DFT results

V3Cr4W (Im-3m) / RPA@r²SCAN / energy of formation -0.06 eV per atom
Na3Ca2BiO6 (sodium calcium bismuth oxide) (Fddd), (001) face, 5.0 Å slab / LAK / electron affinity 2.21 eV
SrRhGa (P4/nmm), (101) surface, 15.0 Å film / DFT (r2SCAN) / mean distance to the nearest neighbour 2.677 Å / distance between the film's outermost nuclei 14.19 Å / shortest distance between two atoms 2.447 Å
ordered K0.4Li0.6Br (C2/m), (010) face, 8.4 Å slab / HISS / ionization potential 7.49 eV
V2TiMoO8 (Cmm2), (100) surface, 9.7 Å film / DFT (PBEsol) / net moment 0.12 μB per atom
Cs2KNiF6 (cesium potassium nickel fluoride) (Fm-3m), Sr_Cs, 1 of 8 replaced / DFT (PBEsol) / density of states within about 0.4 eV of the Fermi level 0.376 states/eV per atom / spin polarisation near the Fermi level -14.82 % / net spin moment of the cell 6.775 μB / largest spin moment on one atom 1.884 μB
Ru-Ir compound Ru5Ir4 (I4/mmm), (100) face, 4.0 Å slab / hybrid DFT (HSE06) / density of states within about 0.2 eV of the Fermi level 0.825 states/eV per atom
TaNbCr2B4 (tantalum niobium chromium boride) (Cm) / DFT (r2SCAN) / density of states within about 0.4 eV of the Fermi level 0.478 states/eV per atom / energy of mixing from NbCrB2 and TaCrB2 in the Amm2 structure -0.390 meV/atom
B5P2AsSb2 (R3m), Sn_Sb (site 2 of 2), 1 of 6 replaced / DFT (r2SCAN) (remark: doubtful) / net spin moment of the cell 0.224 μB / largest spin moment on one atom 0.028 μB
MoSSe (Pmmn), sheet, 4 layers thick / HSE06+D3 / cleavage energy 0.37 J/m²
CoPt3Ni3 (Imm2), (010) surface, 5.4 Å film / DFT (PBEsol) / surface energy 2.45 J/m²
FrMnBr3 (francium manganese bromide) (P63/mmc), (10-10) face, 6.6 Å slab / HSE12s (remark: not the ground state) / calculated band gap 4.68 eV
RbLiMoO4 (Cc), Zn substituting for Li, 1 in 4 / DD-PBE0 (remark: doubtful) / calculated widest gap near the Fermi level 3.642 eV
Bi2Sb4S4Te5 (Cm), sheet, 2 layers thick / HSE12+SOC / calculated band gap 0.35 eV
ordered ZrSb0.5P0.5 (P63/mmc) / AM05 / density of states within about 0.4 eV of the Fermi level 0.313 states/eV per atom
Ni5Al (Pmmn), (001) surface, 9.9 Å film / DFT-LDA (remark: doubtful: it includes the strain energy of another functional's geometry) / surface energy 3.07 J/m²
Rh-Co-Pt compound Rh6CoPt2, (100) film, approximately 11 Å thick, indexed in the ordered unit cell, with Cu on the outermost Rh sites / DFT (PBEsol) / work function 4.83 eV
BaZnTiSe4 (P4/nbm), (101) surface, 9.6 Å film / hybrid DFT (HSE06) / surface energy 0.41 J/m²
CaSc4Ga5 (P4/mmm) / HSE03 / density of states within about 0.2 eV of the Fermi level 0.407 states/eV per atom
BiSb3O2S4 (Cm) / MACE-MPA-0 (machine-learned potential) / volume 22.9 Å³ per atom
Co-Ni-Cu-Al compound CoNiCu3Al5 (P4mm), Ga_Al (site 5 of 5), 1 of 20 replaced / DFT (PBEsol) / substitution energy 0.48 eV
A15 Ta3Sn, Mn_Sn, 1 of 8 replaced / hybrid DFT (HSE06) / substitution energy 2.83 eV
Ti-Al-Pb compound Ti5AlPb2 (I4/mcm), (101) face, 11.6 Å slab / r²SCAN+SOC / work function 3.85 eV
Sn2InSbTe5 (Cmc21) / rVV10 / energy of formation -0.21 eV per atom